Computed values

crystal & symmetry & functional & result \\
\hline
La4Rh2Ag5 & P2/m & r2SCAN & stiffness coefficient c$_{44}$ 22.2 GPa; stiffness coefficient c$_{55}$ 22.8 GPa; stiffness coefficient c$_{66}$ 18.8 GPa; stiffness coefficient c$_{15}$ -10.5 GPa; stiffness coefficient c$_{25}$ 2.1 GPa; stiffness coefficient c$_{35}$ 7.6 GPa \\
As1 C3 V4 & P6$_{3}$/mmc & r2SCAN & avg. Im ε$_{inter}$ for λ from 800 to 2500 nm 56 \\
Hf3PdAl3Si2 & P-62m & r2SCAN & mean Bader atomic volume of hafnium 14.9 Å^3; mean Bader atomic volume of palladium 27.8 Å^3; mean Bader atomic volume of aluminum 8.6 Å^3; mean Bader atomic volume of silicon 25.1 Å^3 \\
BaMgRuGa2 & P4/mmm & r2SCAN & stiffness coefficient c$_{11}$ 200 GPa; stiffness coefficient c$_{12}$ 12.9 GPa; stiffness coefficient c$_{13}$ 9.2 GPa; stiffness coefficient c$_{33}$ 159 GPa; stiffness coefficient c$_{44}$ 18.5 GPa; stiffness coefficient c$_{66}$ 21.6 GPa \\